wurtzite AlN, defect pair of Ga at the Al position and a native N interstitial, charge +2, spin 1/2, about C1 symmetry, nucleus: Al with 5 N at 1.85 to 2.27 Å, 1.94 Å from the atom with the most spin; HSE06; aluminum-27 nuclear quadrupole coupling eQV_zz/h 17.8 MHz; quadrupole asymmetry parameter 0.21; spin-up minus spin-down electron count in the atom's Voronoi cell 0.012 electrons; p-projected spin magnetization within the atom's PAW sphere 0.003 electrons; d-projected spin magnetization within the atom's PAW sphere 0.004 electrons
corundum (Al2O3), defect pair of Ca at the Al position and Zr at the Al position, charge -1, spin 1/2, about C3 symmetry, nucleus: Al with 6 O at 1.81 to 2.00 Å, 2.89 Å from the atom with the most spin, mean of 3 alike; DD-PBE0 on HSE06 geometries; aluminum-27 nuclear quadrupole coupling eQV_zz/h 4.70 MHz; spin-up minus spin-down electron count in the atom's Voronoi cell 0.002 electrons